DFT results

r²SCAN shifted to the HSE06 gap run on YRhO3 [C2/c] finished: refractive index n (λ → ∞) = 2.60, ion-clamped dielectric constant = 6.77, refractive index at 589 nm = 2.86, birefringence in the long-wavelength limit = 0.066, birefringence at a wavelength of 589 nm = 0.088, direct absorption edge (α = 1 μm⁻¹) = 2.67 eV
r²SCAN shifted to the HSE06 gap run on TlPbVO5 [C2/c] finished: refractive index n (λ → ∞) = 2.22, ion-clamped dielectric constant = 4.91, refractive index at 589 nm = 2.30, birefringence in the long-wavelength limit = 0.144, birefringence at a wavelength of 589 nm = 0.180, Abbe coefficient = 18